Calculated properties

Compound; Space group; Case; Functional; Result
TiNbMoCu; F-43m; -1% biaxial strain in the (001) plane; DFT (PBEsol); "near-Fermi-level density of states (DOS, window half-width ≈ 0.2 eV) 0.988 states/eV per atom; average Fermi velocity 3.376 10⁵ m/s; strain energy per atom 1.308 meV/atom; mean in-plane stress σ∥ (positive = tensile) -1.383 GPa"
Mo2CuGa; Pmmm; on the lattice of V2CuGa; DFT (PBEsol); "near-Fermi-level density of states (DOS, window half-width ≈ 0.2 eV) 0.515 states/eV per atom; average Fermi velocity 5.611 10⁵ m/s; intraband plasma frequency ωp (isotropic average) 6.526 eV; direction-averaged resistivity scaling figure of merit (ρ0λ) 8.013 10⁻¹⁶ Ω m²"
LuBaTe₂; R3̄m, #166; on the lattice of BaLaTe2; HISS+SOC; "near-Fermi-level density of states (DOS, window half-width ≈ 0.2 eV) 0.476 states/eV per atom; average Fermi velocity 5.436 10⁵ m/s"
In₃Ca; Pm3̄m, #221; -; DFT-LDA; "near-Fermi-level density of states (DOS, window half-width ≈ 0.2 eV) 0.468 states/eV per atom; Voigt–Reuss–Hill shear modulus 26.71 GPa; Young's modulus E in the Hill approximation 67.02 GPa; elastic stiffness c11 74.89 GPa; elastic stiffness c12 30.80 GPa; elastic stiffness c44 30.36 GPa"
NiZnSb; F4̄3m, #216; -; vdW-DF3-opt2; "near-Fermi-level density of states (DOS, window half-width ≈ 0.2 eV) 0.387 states/eV per atom; average Fermi velocity 8.239 10⁵ m/s"
L12 Al₃Zr; Pm3̄m, #221; -; HISS; "near-Fermi-level density of states (DOS, window half-width ≈ 0.2 eV) 0.445 states/eV per atom; average Fermi velocity 7.509 10⁵ m/s"
Au4Cu2Ga; I4/mmm; -; r²SCAN-L; near-Fermi-level density of states (DOS, window half-width ≈ 0.2 eV) 0.289 states/eV per atom
ZrTiZn2Cu2In2; P-4m2; -; DFT (PBEsol); "near-Fermi-level density of states (DOS, window half-width ≈ 0.2 eV) 0.497 states/eV per atom; Voigt–Reuss–Hill shear modulus 42.11 GPa; Young's modulus E in the Hill approximation 112.9 GPa; elastic stiffness c11 188.4 GPa; elastic stiffness c12 63.62 GPa; elastic stiffness c13 101.1 GPa"
Sb3GaP4; Pm; -; DFT (PBEsol); near-Fermi-level density of states (DOS, window half-width ≈ 0.2 eV) 0.278 states/eV per atom
AlTi₄GeN₂; P6̄m2, #187; -; AM05; near-Fermi-level density of states (DOS, window half-width ≈ 0.2 eV) 0.444 states/eV per atom
Ti2GeO; R3m; -; DFT-LDA; "near-Fermi-level density of states (DOS, window half-width ≈ 0.2 eV) 0.619 states/eV per atom; average Fermi velocity 2.668 10⁵ m/s"
Au₅Ta; Cmmm, #65; -; r2SCAN meta-GGA; near-Fermi-level density of states (DOS, window half-width ≈ 0.2 eV) 0.659 states/eV per atom